First-principles data

| Crystal | Space group | System | Theory | Remark | Result |
|---|---|---|---|---|---|
| Sr3Ti2ZrO9 | No. 164 | (0001) plane strained biaxially by -2.4% | PET-OMAD-S+D3(BJ) (machine-learned potential) | - | mean atomic volume 12 Å3/atom |
| KBaHgSb | F-43m | - | vdW-DF3-opt2 | - | bulk elastic modulus 26 GPa |
| Sc2RuPd | No. 123 | - | DFT-r2SCAN | without LO-TO splitting | highest-frequency Γ mode without LO–TO splitting 326 1/cm |
| VAl | Cmmm | - | optB88-vdW | - | mean atomic volume 14 Å3/atom |
| Hg2SSe | I-42d | - | PET-OMAD-S (machine-learned potential) | - | bulk elastic modulus 54 GPa |
| RbLi2PBr6 | No. 148 | - | SCAN+rVV10 | - | mean atomic volume 31 Å3/atom |
| CsMg3ZnPAs2 | No. 25 | - | DFT-PBEsol | - | electron effective mass m* 0.28 m_e |
| AuAg | P-6m2 | - | DFT-PBEsol | - | electronic DOS in a window of about ±0.2 eV centered on the Fermi energy 0.243 states/eV per atom; average band velocity magnitude at EF 12.03 10⁵ m/s |